Simulation summary

Within PBEsol, Sn2GeSeTe2 (P3m1, no. 156) is found to have a calculated energy separation between the highest filled and lowest empty states of 0.162 eV.

Within r2SCAN+rVV10, a 2D sheet of HgI2 is found to have a calculated widest gap in the density of states around EF of 2.330 eV and a calculated energy separation between the highest filled and lowest empty states of 2.330 eV.

Within SCAN, a neutral Sb_In center (next to 1 As, 2 P and 1 Sb) in In8P6AsSb (Amm2, no. 38) (32-atom supercell, referenced to the pure elements) (remark: doubtful: it includes the strain energy of another functional's geometry) is found to have a formation energy of 2.15 eV.

BaSrAu4Al2Sn2 (Imma, no. 74) was studied in PBEsol, where its calculated energy band gap equals 0.00 eV.

Within r2SCAN, Zn substituting for Si (site 1 of 2) in α-Si3N4 (P31c) (1 in 12) is found to have a net spin magnetisation per cell of 2 Bohr magnetons and a max. atomic spin moment ms of 0.399 Bohr magnetons.

A (11-20) slab of Sc4Pt2AgZn (R-3m, no. 166) (slab thickness = 11.6 Å) was studied in r2SCAN+SOC, where its work function Φ equals 3.74 eV.

A (010) slab of Ag2SiTe3 (Cc, no. 9) (slab thickness = 13.3 Å) was studied in PBEsol, where its surface energy equals 0.29 J m-2.

Within TM, a (001) slab of Hf2Sn (approximately 14 Å thick, with Nb on the outermost Hf sites) is found to have a work function Φ of 3.70 eV.